Simulation summary

crystal; space group; case; functional; remark; result
tetragonal Ca2MgSbN; #123; valence-band holes; r2SCAN + SOC; The undoped crystal's own electrons and holes change the coefficient by 10 μV/K or more up to 10¹⁹ per cm³ at 300 K, up to 10¹⁹ at 600 K and up to 10²⁰ at 900 K, and the second set's often at heavier doping and lower temperature too. Those values hang on the gap, and on giving electrons and holes the same relaxation time. r2SCAN usually makes a gap too narrow. HSE06 gives these bands a gap of 0.05 eV; "Seebeck coefficient at 300 K (doping 1e+18 per cm³) 76 μV/K; Seebeck coefficient at 300 K (doping 1e+19 per cm³) 154 μV/K; Seebeck coefficient at 300 K (doping 1e+20 per cm³) 44 μV/K"
monoclinic Sr2Ti3O8; #12; valence-band holes; HSE06 + SOC; -; "Seebeck coefficient at 300 K (doping 1e+18 per cm³) 691 μV/K; Seebeck coefficient at 300 K (doping 1e+19 per cm³) 492 μV/K; Seebeck coefficient at 300 K (doping 1e+20 per cm³) 296 μV/K; Seebeck coefficient at 300 K (doping 1e+21 per cm³) 118 μV/K"
cubic Tl3TaS4; #217; valence-band holes; r2SCAN + SOC; -; "Seebeck coefficient at 300 K (doping 1e+18 per cm³) 678 μV/K; Seebeck coefficient at 300 K (doping 1e+19 per cm³) 479 μV/K; Seebeck coefficient at 300 K (doping 1e+20 per cm³) 284 μV/K; Seebeck coefficient at 300 K (doping 1e+21 per cm³) 107 μV/K"
cubic perovskite caesium cadmium fluoride; -; valence-band holes; r2SCAN + SOC; -; "Seebeck coefficient at 300 K (doping 1e+18 per cm³) 700 μV/K; Seebeck coefficient at 300 K (doping 1e+19 per cm³) 502 μV/K; Seebeck coefficient at 300 K (doping 1e+20 per cm³) 303 μV/K; Seebeck coefficient at 300 K (doping 1e+21 per cm³) 109 μV/K"
monoclinic KC3O4N3; #12; mobile electrons; r2SCAN + SOC; The undoped crystal's own electrons and holes change the coefficient by 10 μV/K or more up to 10¹⁸ per cm³ at 900 K, and the second set's often at heavier doping and lower temperature too. Those values hang on the gap, and on giving electrons and holes the same relaxation time. r2SCAN usually makes a gap too narrow. HSE06 gives these bands a gap of 1.61 eV; "Seebeck coefficient at 300 K (doping 1e+18 per cm³) -588 μV/K; Seebeck coefficient at 300 K (doping 1e+19 per cm³) -390 μV/K; Seebeck coefficient at 300 K (doping 1e+20 per cm³) -203 μV/K; Seebeck coefficient at 300 K (doping 1e+21 per cm³) -67 μV/K"
2H-copper(I) aluminate; #194; valence-band holes; r2SCAN + SOC; -; "Seebeck coefficient at 300 K (doping 1e+18 per cm³) 874 μV/K; Seebeck coefficient at 300 K (doping 1e+19 per cm³) 676 μV/K; Seebeck coefficient at 300 K (doping 1e+20 per cm³) 477 μV/K; Seebeck coefficient at 300 K (doping 1e+21 per cm³) 275 μV/K"
orthorhombic strontium cerium oxide; #62; valence-band holes; HSE06 + SOC; -; "Seebeck coefficient at 300 K (doping 1e+18 per cm³) 688 μV/K; Seebeck coefficient at 300 K (doping 1e+19 per cm³) 490 μV/K; Seebeck coefficient at 300 K (doping 1e+20 per cm³) 300 μV/K; Seebeck coefficient at 300 K (doping 1e+21 per cm³) 135 μV/K"
orthorhombic rubidium fluoroberyllate; #62; mobile electrons; r2SCAN + SOC; -; "Seebeck coefficient at 300 K (doping 1e+18 per cm³) -406 μV/K; Seebeck coefficient at 300 K (doping 1e+19 per cm³) -215 μV/K; Seebeck coefficient at 300 K (doping 1e+20 per cm³) -69 μV/K"
monoclinic sodium hexathiohypodiphosphate; #12; mobile electrons; r2SCAN + SOC; -; "Seebeck coefficient at 300 K (doping 1e+18 per cm³) -462 μV/K; Seebeck coefficient at 300 K (doping 1e+19 per cm³) -269 μV/K; Seebeck coefficient at 300 K (doping 1e+20 per cm³) -115 μV/K; Seebeck coefficient at 300 K (doping 1e+21 per cm³) -40 μV/K"
monoclinic Ga7BN8; #8; mobile electrons; r2SCAN + SOC; -; "Seebeck coefficient at 300 K (doping 1e+18 per cm³) -305 μV/K; Seebeck coefficient at 300 K (doping 1e+19 per cm³) -129 μV/K; Seebeck coefficient at 300 K (doping 1e+20 per cm³) -35 μV/K"
zinc-blende magnesium sulphide; -; valence-band holes; HSE06 + SOC; -; "Seebeck coefficient at 300 K (doping 1e+18 per cm³) 686 μV/K; Seebeck coefficient at 300 K (doping 1e+19 per cm³) 488 μV/K; Seebeck coefficient at 300 K (doping 1e+20 per cm³) 295 μV/K; Seebeck coefficient at 300 K (doping 1e+21 per cm³) 132 μV/K"
monoclinic AgBiSnS3; #11; mobile electrons; r2SCAN + SOC; The undoped crystal's own electrons and holes change the coefficient by 10 μV/K or more up to 10¹⁸ per cm³ at 900 K, and the second set's often at heavier doping and lower temperature too. Those values hang on the gap, and on giving electrons and holes the same relaxation time. r2SCAN usually makes a gap too narrow. HSE06 gives these bands a gap of 1.23 eV; "Seebeck coefficient at 300 K (doping 1e+18 per cm³) -539 μV/K; Seebeck coefficient at 300 K (doping 1e+19 per cm³) -342 μV/K; Seebeck coefficient at 300 K (doping 1e+20 per cm³) -160 μV/K; Seebeck coefficient at 300 K (doping 1e+21 per cm³) -65 μV/K"
orthorhombic PtSnTe; #29; mobile electrons; HSE06 + SOC; -; "Seebeck coefficient at 300 K (doping 1e+18 per cm³) -214 μV/K; Seebeck coefficient at 300 K (doping 1e+19 per cm³) -220 μV/K; Seebeck coefficient at 300 K (doping 1e+20 per cm³) -70 μV/K; Seebeck coefficient at 300 K (doping 1e+21 per cm³) -31 μV/K"
Ba5Se4S; Immm; electrons; HSE06 + SOC; -; "Seebeck coefficient at 300 K (doping 1e+18 per cm³) -493 μV/K; Seebeck coefficient at 300 K (doping 1e+19 per cm³) -298 μV/K; Seebeck coefficient at 300 K (doping 1e+20 per cm³) -122 μV/K; Seebeck coefficient at 300 K (doping 1e+21 per cm³) -32 μV/K"
rhombohedral BiSc3(BO3)4; #155; mobile electrons; r2SCAN + SOC; -; "Seebeck coefficient at 300 K (doping 1e+18 per cm³) -648 μV/K; Seebeck coefficient at 300 K (doping 1e+19 per cm³) -450 μV/K; Seebeck coefficient at 300 K (doping 1e+20 per cm³) -260 μV/K; Seebeck coefficient at 300 K (doping 1e+21 per cm³) -109 μV/K"
triclinic Zn2(HPO3)2·5H2O; #2; mobile electrons; r2SCAN + SOC; -; "Seebeck coefficient at 300 K (doping 1e+18 per cm³) -504 μV/K; Seebeck coefficient at 300 K (doping 1e+19 per cm³) -308 μV/K; Seebeck coefficient at 300 K (doping 1e+20 per cm³) -133 μV/K; Seebeck coefficient at 300 K (doping 1e+21 per cm³) -34 μV/K"
tetragonal AgMg2InSe4; #121; valence-band holes; r2SCAN + SOC; -; "Seebeck coefficient at 300 K (doping 1e+18 per cm³) 587 μV/K; Seebeck coefficient at 300 K (doping 1e+19 per cm³) 391 μV/K; Seebeck coefficient at 300 K (doping 1e+20 per cm³) 211 μV/K; Seebeck coefficient at 300 K (doping 1e+21 per cm³) 91 μV/K"
Bi2ZnF8; C2/m; electrons; HSE06 + SOC; -; "Seebeck coefficient at 300 K (doping 1e+18 per cm³) -663 μV/K; Seebeck coefficient at 300 K (doping 1e+19 per cm³) -465 μV/K; Seebeck coefficient at 300 K (doping 1e+20 per cm³) -267 μV/K; Seebeck coefficient at 300 K (doping 1e+21 per cm³) -85 μV/K"
monoclinic SrCa3Hf4O12; #6; mobile electrons; HSE06 + SOC; -; "Seebeck coefficient at 300 K (doping 1e+18 per cm³) -481 μV/K; Seebeck coefficient at 300 K (doping 1e+19 per cm³) -286 μV/K; Seebeck coefficient at 300 K (doping 1e+20 per cm³) -124 μV/K; Seebeck coefficient at 300 K (doping 1e+21 per cm³) -53 μV/K"
La2OSeF2; R-3m; holes; r2SCAN + SOC; -; "Seebeck coefficient at 300 K (doping 1e+18 per cm³) 536 μV/K; Seebeck coefficient at 300 K (doping 1e+19 per cm³) 339 μV/K; Seebeck coefficient at 300 K (doping 1e+20 per cm³) 155 μV/K; Seebeck coefficient at 300 K (doping 1e+21 per cm³) 46 μV/K"
1T-titanium(IV) selenide; #164; mobile electrons; r2SCAN + SOC; The undoped crystal's own electrons and holes change the coefficient by 10 μV/K or more up to 10²¹ per cm³ at 300 K, up to 10²¹ at 600 K and up to 10²¹ at 900 K, and the second set's often at heavier doping and lower temperature too. Those values hang on the overlap, and on giving electrons and holes the same relaxation time. r2SCAN can close a real gap. HSE06 gives these bands no gap; "Seebeck coefficient at 300 K (doping 1e+18 per cm³) -15 μV/K; Seebeck coefficient at 300 K (doping 1e+19 per cm³) -15 μV/K; Seebeck coefficient at 300 K (doping 1e+20 per cm³) -18 μV/K; Seebeck coefficient at 300 K (doping 1e+21 per cm³) -33 μV/K"
monoclinic LaAg(CO3)2; #15; valence-band holes; r2SCAN + SOC; The holes are so heavy that they may hop rather than move in bands, which the calculation assumes; "Seebeck coefficient at 300 K (doping 1e+18 per cm³) 826 μV/K; Seebeck coefficient at 300 K (doping 1e+19 per cm³) 628 μV/K; Seebeck coefficient at 300 K (doping 1e+20 per cm³) 429 μV/K; Seebeck coefficient at 300 K (doping 1e+21 per cm³) 228 μV/K"
In7RhGeO8; F-43m; electrons; r2SCAN + SOC; -; "Seebeck coefficient at 300 K (doping 1e+18 per cm³) -274 μV/K; Seebeck coefficient at 300 K (doping 1e+19 per cm³) -109 μV/K; Seebeck coefficient at 300 K (doping 1e+20 per cm³) -30 μV/K"
monoclinic Cu2HgSiSe2S2; #5; mobile electrons; r2SCAN + SOC; The undoped crystal's own electrons and holes change the coefficient by 10 μV/K or more up to 10¹⁸ per cm³ at 600 K and up to 10¹⁹ at 900 K, and the second set's often at heavier doping and lower temperature too. Those values hang on the gap, and on giving electrons and holes the same relaxation time. r2SCAN usually makes a gap too narrow. HSE06 gives these bands a gap of 1.19 eV; "Seebeck coefficient at 300 K (doping 1e+18 per cm³) -234 μV/K; Seebeck coefficient at 300 K (doping 1e+19 per cm³) -88 μV/K; Seebeck coefficient at 300 K (doping 1e+20 per cm³) -47 μV/K"
orthorhombic tantalum(V) oxide; #51; valence-band holes; HSE06 + SOC; -; "Seebeck coefficient at 300 K (doping 1e+18 per cm³) 579 μV/K; Seebeck coefficient at 300 K (doping 1e+19 per cm³) 382 μV/K; Seebeck coefficient at 300 K (doping 1e+20 per cm³) 193 μV/K; Seebeck coefficient at 300 K (doping 1e+21 per cm³) 63 μV/K"
tetragonal Ba2SrMoO6; #87; mobile electrons; r2SCAN + SOC; -; "Seebeck coefficient at 300 K (doping 1e+18 per cm³) -567 μV/K; Seebeck coefficient at 300 K (doping 1e+19 per cm³) -370 μV/K; Seebeck coefficient at 300 K (doping 1e+20 per cm³) -186 μV/K; Seebeck coefficient at 300 K (doping 1e+21 per cm³) -67 μV/K"
CdCl2-type magnesium dichloride; -; mobile electrons; HSE06 + SOC; -; "Seebeck coefficient at 300 K (doping 1e+18 per cm³) -367 μV/K; Seebeck coefficient at 300 K (doping 1e+19 per cm³) -180 μV/K; Seebeck coefficient at 300 K (doping 1e+20 per cm³) -52 μV/K"
hexagonal Y3CuSnS7; #173; valence-band holes; r2SCAN + SOC; -; "Seebeck coefficient at 300 K (doping 1e+18 per cm³) 555 μV/K; Seebeck coefficient at 300 K (doping 1e+19 per cm³) 359 μV/K; Seebeck coefficient at 300 K (doping 1e+20 per cm³) 178 μV/K; Seebeck coefficient at 300 K (doping 1e+21 per cm³) 39 μV/K"
RuPSe; P21/c; holes; HSE06 + SOC; -; "Seebeck coefficient at 300 K (doping 1e+18 per cm³) 469 μV/K; Seebeck coefficient at 300 K (doping 1e+19 per cm³) 274 μV/K; Seebeck coefficient at 300 K (doping 1e+20 per cm³) 108 μV/K; Seebeck coefficient at 300 K (doping 1e+21 per cm³) 33 μV/K"
triclinic BaAu2SiSe3S; #1; mobile electrons; HSE06 + SOC; -; "Seebeck coefficient at 300 K (doping 1e+18 per cm³) -337 μV/K; Seebeck coefficient at 300 K (doping 1e+19 per cm³) -154 μV/K; Seebeck coefficient at 300 K (doping 1e+20 per cm³) -48 μV/K"
rhombohedral ordered CdSe0.2S0.8; #160; mobile electrons; HSE06 + SOC; -; "Seebeck coefficient at 300 K (doping 1e+18 per cm³) -262 μV/K; Seebeck coefficient at 300 K (doping 1e+19 per cm³) -97 μV/K; Seebeck coefficient at 300 K (doping 1e+20 per cm³) -28 μV/K"
orthorhombic TlCu2TaS4; #40; mobile electrons; HSE06 + SOC; -; "Seebeck coefficient at 300 K (doping 1e+18 per cm³) -573 μV/K; Seebeck coefficient at 300 K (doping 1e+19 per cm³) -376 μV/K; Seebeck coefficient at 300 K (doping 1e+20 per cm³) -192 μV/K; Seebeck coefficient at 300 K (doping 1e+21 per cm³) -72 μV/K"